Within rev-vdW-DF2, NaCd2GaS4 (I-42m) is found to have a heat of formation of -0.89 eV atom⁻¹.
BeSe2 (Pa-3) was studied in r2SCAN, where its density equals 5.302 g/cm^3, its average nearest-neighbour interatomic distance equals 2.402 Å, its lattice parameter along the a axis equals 5.936 Å and its average Se-site bond length (first coordination sphere) equals 2.363 Å.